r²SCAN gives MnAuIn (F-43m) a magnetic moment per atom of 1.4 μB per atom.

r²SCAN gives CuFeF4 (I4/mcm) a ρ of 5.05 g/cm^3, an energy above the convex hull of competing phases of 119 meV atom⁻¹, an E_coh per atom of 4.10 eV per atom and a total DOS at the Fermi energy of 0.90 per eV per atom.

r²SCAN gives LiRu2Cl6 (P-31m) an average volume per atom of 20 Å3/atom.

PBEsol+DMFT at 600 K, paramagnetic gives Sr2CrTcO6 (I4/m) (double counting: following, kelvin: 600) an E_g (DMFT, paramagnetic) of 0.0 eV, a largest screened local moment along one axis from paramagnetic DMFT of 2.7 Bohr magnetons and a largest instantaneous local magnetic moment along one axis from DMFT of 2.90 Bohr magnetons.

r²SCAN+rVV10 predicts that Li3Mg5PbSb3 (R3m) has an E_form of -0.5 eV per atom.

r²SCAN gives CaNiSn (P21/c) a ρ of 5.37 g/cm^3, an energy above the convex hull of competing phases of 18 meV atom⁻¹, an E_coh per atom of 3.82 eV per atom and a total DOS at the Fermi energy of 0.32 per eV per atom.

r²SCAN fit to orders, Monte Carlo gives Li9Mn4Ti3O16 (R3) (transition: Curie) a T_C (energy-mapping method) of 406 K.

PBE gives NaF (P63/mmc) a ρ of 2.22 g/cm^3 and an E_coh per atom of 3.80 eV per atom. Experimentally, NaF (Fm-3m) has a cohesive energy of 761 kJ/mol, or 3.94 eV per atom (heats of formation). Experimentally, NaF (halite type, Fm-3m) has a density of 2.799 g/cm³ (X-ray density).

r²SCAN+rVV10 gives KNaBiAs (P21/c) a magnetic moment per atom of 0.0 μB per atom.

r²SCAN predicts that CaLaFeO4 (I4mm) has a magnetic moment per atom of 0.0 μB per atom.

r²SCAN+rVV10 predicts that Tl4(SeO3)(SeO4) (Cm) has an energy above the convex hull of competing phases of 6 meV atom⁻¹.

r²SCAN+U gives LiCoNbO4 (Cmc21) a magnetic moment per atom of 0.0 μB per atom.

HSE06 gives ordered Ba0.5Ca0.5CO3 (P-1) a theoretical band gap E_g of 6.7 eV.

r²SCAN+rVV10 predicts that Pb2PtI6 (P21/c) has an average volume per atom of 39 Å3/atom.

r²SCAN gives WTeO5 (Pc) a ρ of 6.45 g/cm^3 and an E_coh per atom of 5.15 eV per atom.

the RPA on formation and cohesion (on PBEsol's orbitals) gives Ni3Si (P63/mmc) a compound formation energy from RPA total energies of -0.34 eV per atom. Measurements on Ni3Si (β', cubic, Pm-3m) find a formation enthalpy of -35.5 kcal/mol.